First-principles data

InAl5Sb6 [C222]
functional: PET-OMAD-S (machine-learned potential)
formation enthalpy: -0.11 eV/atom

silver bismuth tungstate (AgBiW₂O₈) [I4̄, tetragonal]
functional: DFT-r2SCAN
formation enthalpy: -1.87 eV/atom

Pb₂ZrHfO₆ [R3m, rhombohedral]
functional: DFT-HSE06
formation enthalpy: -2.56 eV/atom

Mo₃Rh₅ [Amm2, orthorhombic]
functional: MACE-MPA-0 (machine-learned potential)
formation enthalpy: -0.21 eV/atom

Mg2IrAl3 [P63/mmc]
functional: DFT-HSE06
remark: doubtful: it includes the strain energy of another functional's geometry
formation enthalpy: -0.51 eV/atom

KAuP₂ [Cm, monoclinic]
functional: MACE-MPA-0 (machine-learned potential)
formation enthalpy: -0.34 eV/atom

In₄SbN₃ [P4̄3m, cubic]
functional: PET-OMAD-S (machine-learned potential)
formation enthalpy: 0.27 eV/atom

SrAlSn [P6̄m2, hexagonal]
functional: DFT-PBEsol
formation enthalpy: -0.44 eV/atom